Task: estimate the SevenNet-0 (machine-learned potential) result for Sn3AsO4F3 (space group No. 146).
Answer: enthalpy of formation -1.72 eV per atom

Task: estimate the SevenNet-0 (machine-learned potential) result for NaAu3VTe4 (space group No. 215).
Answer: enthalpy of formation -0.32 eV per atom